Simulation summary

| crystal | space group | system | theory | remark | energy of substitution [eV] |
|---|---|---|---|---|---|
| tetragonal H5PtRb3 | P4/mbm, No. 127 | gold substitutional on platinum (Au_Pt), 1/4 substitution | PET-OMat-S (machine-learned potential) | - | 1.39 |
| chalcopyrite silver indium ditelluride | - | platinum substitutional on indium (Pt_In), 1/8 substitution | HSE | doubtful: it includes the strain energy of another functional's geometry | 2.22 |
| zinc aluminate spinel | - | hydrogen substitutional on oxygen (H_O), 1/16 substitution | r²SCAN | - | 7.76 |
| orthorhombic Ge2NaPd3 | Imma, No. 74 | cobalt substitutional on palladium (Co_Pd) (site 2 of 2), 1/18 substitution | HSE | - | 2.04 |
| monoclinic Ge2IrSr | C2/c, No. 15 | calcium substitutional on strontium (Ca_Sr), 1/8 substitution | r2SCAN+SOC | doubtful: it includes the strain energy of another functional's geometry | 0.07 |
| CaV2O5 | P21/m | Li substituting for Ca, 1 in 4 | r²SCAN | - | 3.08 |
| orthorhombic HfNiP | Pnma, No. 62 | vanadium substitutional on hafnium, 1/8 substitution | HSE | - | 1.21 |
| monoclinic C8Si5Ti3 | Pm, No. 6 | germanium substitutional on carbon (Ge_C) (site 3 of 8), 1/16 substitution | HSE | - | 3.79 |
| scheelite-type zirconium(IV) silicate | - | sulfur substitutional on oxygen (S_O), 1/16 substitution | r2SCAN+D3(BJ)-ATM | - | 5.53 |
| orthorhombic CuMgY | Pbcm, No. 57 | indium substitutional on magnesium (In_Mg), 1/8 substitution | SG4 | - | -0.83 |
| monoclinic Ba2BiO6Ta | - | cesium substitutional on barium (Cs_Ba), 1/6 substitution | HSE | - | 4.10 |
| monoclinic Ni5Si2 | P2/m, No. 10 | gold substitutional on nickel (Au_Ni) (11-fold site), 1/20 substitution | r²SCAN | - | 1.20 |
| trigonal Ag3C6K2N6Na | P-31m, No. 162 | silicon substitutional on carbon (Si_C), 1/12 substitution | HSE | - | 1.81 |
| orthorhombic In2S4Sc | Imma, No. 74 | aluminum substitutional on indium (Al_In) (4-fold site), 1/8 substitution | PET-OMat-S (machine-learned potential) | - | -0.90 |
| trigonal AsS2Sc3 | P-3m1, No. 164 | silicon substitutional on arsenic (Si_As), 1/4 substitution | LDA | - | 1.56 |
| rhombohedral C3Nb3Zr | R3m, No. 160 | titanium substitutional on zirconium (Ti_Zr), 1/4 substitution | rMS-RPBEl | doubtful: it includes the strain energy of another functional's geometry | -0.09 |
| cubic CmO2 | Fm-3m, No. 225 | tantalum substitutional on Cm (Ta_Cm), 1/8 substitution | SCAN+rVV10 | doubtful: it includes the strain energy of another functional's geometry | -0.24 |
| rhombohedral F2HLi | R-3m, No. 166 | oxygen substitutional on fluorine (O_F), 1/16 substitution | SevenNet-l3i5+D3(BJ) (machine-learned potential) | - | 3.19 |
| trigonal Al2As3In4P3 | P3m1, No. 156 | silicon substitutional on aluminum (Si_Al) (site 1 of 2), 1/8 substitution | GGA-PBEsol | - | 1.52 |
| orthorhombic C2HfN2Ti7 | Pmm2, No. 25 | silicon substitutional on carbon (Si_C) (site 2 of 2), 1/8 substitution | r²SCAN | - | 2.85 |
| tetragonal Al4Co | I4/mmm, No. 139 | silicon substitutional on aluminum (Si_Al) (12-fold site), 1/36 substitution | r2SCAN+SOC | doubtful | 0.54 |
| tetragonal Te4Zr5 | I4/m, No. 87 | hafnium substitutional on zirconium (Hf_Zr) (7-fold site), 1/15 substitution | PET-MAD-S 1.6 (machine-learned potential) | - | 0.48 |
| Ca3Zn2Ga9 | C2/m | Hg substituting for Ga (12-fold site), 1 in 18 | SCAN+rVV10 | doubtful: it includes the strain energy of another functional's geometry | 0.00 |
| triclinic Cd4HgS4Se | P1, No. 1 | bismuth substitutional on sulfur (Bi_S) (site 4 of 4), 1/12 substitution | optPBE-vdW | doubtful: it includes the strain energy of another functional's geometry | 2.30 |